- Rb2Ca(CO3)2 (R-3m): r²SCAN+rVV10 formation energy from the elements -2.2 eV per atom
- Mn3Pd (P-4m2): DFT-r2SCAN formation energy from the elements -0.3 eV per atom
- K2Ca2Si2O7 (P63/mcm): DFT-r2SCAN formation energy from the elements -2.9 eV per atom
- Ba2HgO3 (R-3m): DFT-r2SCAN formation energy from the elements -2.1 eV per atom
- CuMgInTe3 (Cm): DFT-r2SCAN formation energy from the elements -0.6 eV per atom
- TaNb2W2 (Cmcm): DFT-r2SCAN formation energy from the elements 0.0 eV per atom
- Ag2GeO3 (P212121): r²SCAN+rVV10 formation energy from the elements -1.0 eV per atom
- Hg3Cd8MnTe12 (P1): r²SCAN+rVV10 formation energy from the elements -0.4 eV per atom
- rhodochrosite (manganese carbonate) (R-3c): r²SCAN+U+rVV10 formation energy from the elements -1.8 eV per atom [expt.: formation enthalpy -895 kJ/mol, or -1.855 eV/atom (MgCO3 type, 298 K)]
- Ba4Bi3 (I-43d): DFT-r2SCAN formation energy from the elements -1.2 eV per atom
- Ta2V3Ge (P63/mmc): DFT-r2SCAN formation energy from the elements -0.3 eV per atom
- Co8PdGe8Te7 (P1): DFT-r2SCAN formation energy from the elements 0.0 eV per atom
- Na3Sr4Al5 (P63/mmc): r²SCAN+rVV10 formation energy from the elements -0.1 eV per atom
- scandium phosphate (Pnma): r²SCAN+U formation energy from the elements -3.2 eV per atom
- Mn31TcN32 (I4/mmm): DFT-r2SCAN formation energy from the elements -0.6 eV per atom
- LaSc15Mo8O48 (Fmm2): r²SCANh formation energy from the elements -3.0 eV per atom